[r²SCAN+rVV10] RbPaPo₃ in P6₃/mmc: formation energy from the elements = -0.79 eV/atom
[r2SCAN] Mg-In-Ga compound MgIn₁₂Ga₆ in R-3: formation energy from the elements = 0.05 eV/atom